According to a search for hops corrected in HSE06 (with a learned potential, which alone relaxed some or all structures), rhombohedral zinc tin fluoride (ZnSnF6) (space group No. 148) (remark: here with no correction for the supercell's size) has an activation energy for fluorine migration in all three dimensions by the vacancy mechanism, calculated with HSE06 of 1.237 eV.